Crystal  Symmetry  Case  Method  Computed smallest direct gap [eV]
AlAs3Ga3P  Pmm2  -1.5% isotropic strain within the (001) plane  DD-r2SCANH  2.064
BaCF  C2/m  +2.4% biaxial strain in the (001) plane, other dimensions held  BEEF-vdW  3.576
Ba2AuO2Cl  R-3m  +2% biaxial strain in the (11-20) plane, other dimensions held  HSE06  3.608
Na3O3Y  Pm-3m  -  r2SCAN0  4.111